Within GGA-PBEsol, the (11-20) surface plane of SrMgCuSb2 (P3m1) (6.7 Å film) is found to have a mean distance to the nearest neighbour of 2.735 Å, a distance between the film's outermost nuclei of 5.152 Å and a shortest distance between two atoms of 2.570 Å.
The (11-20) surface plane of InGaAsSb (R3m) (4.3 Å film) was studied in DFT-LDA, where its mean distance to the nearest neighbour equals 2.495 Å, its distance between the film's outermost nuclei equals 3.109 Å and its shortest distance between two atoms equals 2.377 Å.
Within r²SCAN, the (001) surface plane of B20 NiSi (8.9 Å film) is found to have a mean distance to the nearest neighbour of 2.309 Å, a distance between the film's outermost nuclei of 7.628 Å and a shortest distance between two atoms of 2.258 Å.
Within GGA-PBE, the (11-20) surface plane of NbWCN (P3m1) (5.9 Å film) is found to have a mean distance to the nearest neighbour of 2.093 Å, a distance between the film's outermost nuclei of 4.339 Å and a shortest distance between two atoms of 2.018 Å.
The (11-20) surface plane of NiCuIn (P3m1) (8.4 Å film) was studied in DFT-LDA, where its mean distance to the nearest neighbour equals 2.494 Å, its distance between the film's outermost nuclei equals 7.112 Å and its shortest distance between two atoms equals 2.418 Å.
The (110) surface plane of IrNiSi2 (Pmm2) (6.7 Å film) was studied in GGA-PBEsol, where its mean distance to the nearest neighbour equals 2.325 Å, its distance between the film's outermost nuclei equals 4.680 Å and its shortest distance between two atoms equals 2.245 Å.
Within r2SCAN+rVV10, a sheet of ZrSnS4 (P2/m) (5 layers) is found to have a mean distance to the nearest neighbour of 2.556 Å, a height between the outermost atoms of 26.62 Å and a mean spacing of the layers of 5.926 Å.
The (101) surface plane of LaNi2As2 (I4/mmm) (7.6 Å film) was studied in r²SCAN, where its mean distance to the nearest neighbour equals 2.435 Å, its distance between the film's outermost nuclei equals 6.588 Å and its shortest distance between two atoms equals 2.289 Å.
The (010) surface plane of MgZnO2 (Cmmm) (3.9 Å film) was studied in DFT-LDA, where its mean distance to the nearest neighbour equals 1.893 Å, its distance between the film's outermost nuclei equals 2.706 Å and its shortest distance between two atoms equals 1.877 Å.
The (10-10) surface of TaSiC2 (P63mc) (13.9 Å film) was studied in GGA-PBE, where its mean distance to the nearest neighbour equals 1.938 Å, its distance between the film's outermost nuclei equals 13.25 Å and its shortest distance between two atoms equals 1.814 Å.
A 2D form of CuSnO2 (P4mm) (2 layers) was studied in PBE+D3(BJ), where its mean distance to the nearest neighbour equals 2.027 Å, its height between the outermost atoms equals 5.873 Å and its mean spacing of the layers equals 4.326 Å.
Within GGA-PBEsol, the (11-20) surface of TiRh (P-6m2) (5.7 Å film) is found to have a mean distance to the nearest neighbour of 2.580 Å, a distance between the film's outermost nuclei of 4.339 Å and a shortest distance between two atoms of 2.561 Å.